When a Wulff-shaped particle of brookite (Pbca) TiO2 (with water at a chemical potential of -1.5 eV from a free molecule's energy at 0 K, from bulk and surface energies alone) is calculated with r2SCAN+rVV10 (remark: this method missed its lab check; probably wrong, as the bulk phases come out in the wrong order), the equivalent sphere diameter above which it is more stable than the rutile (P42/mnm) phase (at that phase's density) is 7.2 nm.